Computed values

DFT-r2SCAN predicts that Ba on Mg's site in MgZn7Se8 in F-43m (an ordered alloy) has a number of unpaired electrons per defect of charge +1 of 1 and a number of unpaired electrons per defect of charge 0 of 0.0.
HSE06 on r2SCAN geometries predicts that a Zn atom (neighbours O at 1.92, 1.92 and 1.94 Å; nearest metal Zn at 2.86 Å; 2.52 Å from the defect) at an O vacancy (charge +2; the missing O was bonded to 1 In and 3 Zn; nearest metals Zn at 2.0 Å, Zn at 2.1 Å, Zn at 2.5 Å, In at 2.8 Å and In at 2.9 Å) in amorphous InZnO_x (In/Zn = 1/2) (remark: such values missed their lab check; a learned potential made the glass; includes a lasting rearrangement of the glass) has a ⁶⁷Zn quadrupolar coupling constant C_Q of 47.1 MHz and a ηQ of 0.38.
PBEsol on HSE06 geometries predicts that the Be–Zr complex (Be_{Al}–Zr_{Al}) in wurtzite AlN (charge +1, spin 1/2, about C1 symmetry, nucleus: Al with 4 N at 1.87 to 1.90 Å, 1.89 Å from the atom with the most spin, the lower in isotropic coupling's size of 2 such) has a ²⁷Al quadrupolar coupling constant of 4.84 MHz and an integrated spin magnetization in the atom's Voronoi volume of 0.000 electrons.
HSE06 on r2SCAN geometries predicts that Cu interstitial at the Sb-core 90° Shockley partial dislocation in GaSb in F-43m (Burgers vector 1/6⟨112⟩, line along ⟨110⟩, glide plane (111), core structure: glide set, with the double-period reconstruction, one defect per 17.3 Å of line) (remark: the same calculation in r2SCAN missed its lab check in Si; the core shifts or is rebuilt, so it depends on the defects' spacing; includes the potential of a charged line, which depends on the cell; an electronic state is unsure) has a defect–dislocation interaction energy, attraction counted as positive, Fermi energy 0.1 eV above the valence band edge of 0.18 eV and a defect–dislocation interaction energy, attraction counted as positive, Fermi energy 0.58 eV above the valence band edge of 1.53 eV.
rev-vdW-DF2 gives the reaction TiF4* → TiF3* + F* on Al-terminated γ-TiAl(110) precovered with 8.8 CH3 per nm² (1.37 nm² cell) (remark: this method missed its lab check on clean surfaces' barriers; the layer has a lower arrangement that the search missed; the barrier may be too high, as the path starts above the reactants' lowest state; the surface itself rearranges; the layer rearranges into a higher form than its reference, and a lower one may exist; the search may have missed a lower arrangement of the layer; may include a further rebuilding of the surface; the layer is metastable) a TS energy shift, covered minus clean surface, gas-referenced of 1.03 eV.
LAK on r2SCAN geometries predicts that an O atom (bonded to 2 Ga and 1 Zn at 1.79 to 2.02 Å) in amorphous GaZnO_x (Ga/Zn = 2/1) (defect-free, quenched sample 5) (remark: such values missed their lab check; a learned potential made the glass) has a ¹⁷O C_Q of 5.13 MHz.
DFT-PBEsol gives rutile TiO2 with 2 Ti replaced by In and 2 interstitial hydrogen in a supercell of 8 formula units (lowest arrangement found, stress-free, space group Pm, the ideal rutile cell's axes a ≤ b, single domain at 0 K and fixed strain) (remark: the same calculation in r2SCAN+rVV10 missed its lab check; the cell is polar, so this may be a frozen ferroelectric's response; undoped rutile TiO2 comes out much too soft) a mean zero-frequency dielectric permittivity ε(0) of 70.7, a static k-value in the a direction of 76.3, a static dielectric constant along b of 79.6 and a zero-frequency relative permittivity for E ∥ c of 56.1.
DFT-HSE06 predicts that interstitial O near the Al2O3/GaN(0001) interface (2.9 Å into the amorphous Al2O3 from interface 2, the N face, (000-1), of GaN against Al2O3, bonded to 2 Al + 1 O at charge 0, bonded to 4 Al at charge -2) (remark: one site in one model; its depth differs with its charge; this method missed its lab check) has a defect effective U parameter centered on charge state -1 of -0.51 eV.
r2SCAN ΔSCF on r2SCAN+rVV10 geometries gives an F atom (bonded to 2 Ru of the surface) of the adsorbed product of the step WF6 → WF5* + F* on (2×2)-O_hcp/Ru(0001) at θ_O = 0.25 (coverage 0.99 per nm²) (remark: not checked against measurements; the product may have lower forms) a BE(F 1s) + Φ(adsorbate-free surface) − BE(F 1s, F bonded to W in WF6 gas) of -5.39 eV, a F 1s BE shift, initial-state part (adsorbate-free surface WF added, reference: F bonded to W in gas-phase WF6) of -1.91 eV and a F 1s BE shift due to final-state effects, referenced to F bound to W in WF6 vapor (WF of the adsorbate-free surface added to the BE) of -3.48 eV.
RPBE on rescaled rev-vdW-DF2 geometries predicts that near-surface N out-diffusion in Pt(111) (the most weakly bound atom of an adsorbed layer of 10.6 N atoms/nm² (5 per cell), with the others left on the surface, from its most stable site up to 2.15 Å deep to that on the surface) (remark: not checked against measurements) has an overall energy barrier without zero-point correction of 1.27 eV.
harmonic transition-state theory on r2SCAN+rVV10//rev-vdW-DF2 predicts that the reaction CH3CHCH2* → CH2CHCH2* + H* on Si-terminated IrSi(011) (axes b < a < c) precovered with 5.1 Cl per nm² (1.57 nm² cell) (remark: the same calculation in rev-vdW-DF2 missed its lab check on clean surfaces' barriers; the layer rearranges into a higher form than its reference, and a lower one may exist; any barrier to entering the layer is left out) has a log10 γ (reaction probability per gas-phase collision with the surface, no blocking by the layer, 300 °C) of -2.4.
r2SCAN+rVV10 gives WCl5 adsorbed on fluorinated anatase TiO2(101), with 5.2 terminal F and 5.2 bridging F per nm² (coverage 0.86 per nm², intact) (remark: not checked against measurements; the gap nearly closes, so it's sensitive to the cell and method) an electronic adsorption energy ΔE_ads, exothermic negative of -0.99 eV.